Simulation summary

Crystal; Space group; System; Method; Remark; Result
cubic TaTcIrAl; F-43m; -; optB88-vdW; -; D(E) averaged from about 0.4 eV below to about 0.4 eV above E_F 0.083 states/eV per atom
triclinic HfNbSeSTe2; P1; -; LDA; doubtful: the average over energy may be far from the value at the Fermi level itself, and can even change the other way; D(E) averaged from about 0.4 eV below to about 0.4 eV above E_F 0.498 states/eV per atom
trigonal Ba5V5O14; P-3m1; Br atom occupying a vanadium lattice site (site 1 of 3), substituted fraction x = 1/5; r²SCAN; -; "D(E) averaged from about 0.4 eV below to about 0.4 eV above E_F 0.340 states/eV per atom; spin polarization near the Fermi level 59.03 %; net spin magnetization integrated over the cell 1 μ_B; largest local spin magnetic moment μ_spin 0.271 μ_B"
hexagonal BaPtZn; P63/mmc; -; r²SCAN+SOC; -; D(E) averaged from about 0.4 eV below to about 0.4 eV above E_F 0.418 states/eV per atom
YbPdTl; P31m; Ga substituting for Tl, 1 in 9; PBEsol; -; D(E) averaged from about 0.4 eV below to about 0.4 eV above E_F 3.839 states/eV per atom
tetragonal HfPt9Sn2; P4/mmm; neutral Hf on the Pt site (site 2 of 4), 24-atom simulation cell; r²SCAN; -; D(E) averaged from about 0.4 eV below to about 0.4 eV above E_F 0.349 states/eV per atom
monoclinic Pt3TiTeSe7; Cm; -; TASK; -; D(E) averaged from about 0.4 eV below to about 0.4 eV above E_F 0.123 states/eV per atom
Ta2WSnS8; P1; N substituting for S (site 4 of 8), 1 in 16; HSE06; -; D(E) averaged from about 0.4 eV below to about 0.4 eV above E_F 0.231 states/eV per atom
trigonal Ti2TaAlC2; P-3m1; Cd atom occupying an Al lattice site, 25% Cd doping; PBEsol; -; D(E) averaged from about 0.4 eV below to about 0.4 eV above E_F 0.372 states/eV per atom
cubic MgCu3O4; Pm-3m; -; WC; -; D(E) averaged from about 0.4 eV below to about 0.4 eV above E_F 0.530 states/eV per atom
tetragonal TaWN; P4/nmm; -; r²SCAN; -; D(E) averaged from about 0.4 eV below to about 0.4 eV above E_F 0.246 states/eV per atom
tetragonal MnAg3Se4; I-42m; Fe atom occupying a Mn lattice site, substituted fraction x = 1/4; PBEsol; -; "D(E) averaged from about 0.4 eV below to about 0.4 eV above E_F 0.511 states/eV per atom; spin polarization near the Fermi level 42.75 %; net spin magnetization integrated over the cell 9.315 μ_B; largest local spin magnetic moment μ_spin 2.618 μ_B"
hexagonal ScPt2Sn; P63/mmc; neutral O at an interstitial site, 32-atom simulation cell; optB86b-vdW; -; D(E) averaged from about 0.4 eV below to about 0.4 eV above E_F 0.409 states/eV per atom
hexagonal Mg14GaSn; P-6m2; neutral vacant Mg site (next to 12 Mg), 32-atom simulation cell; LDA; -; D(E) averaged from about 0.4 eV below to about 0.4 eV above E_F 0.427 states/eV per atom
tetragonal Ir4Rh5; I4/mmm; -; r²SCAN+D3(BJ)-ATM; -; D(E) averaged from about 0.4 eV below to about 0.4 eV above E_F 1.083 states/eV per atom
tetragonal Ca2RuRh3Si4; P-4m2; Au atom occupying a Rh lattice site (site 2 of 3), substituted fraction x = 1/12; PBEsol; -; D(E) averaged from about 0.4 eV below to about 0.4 eV above E_F 0.404 states/eV per atom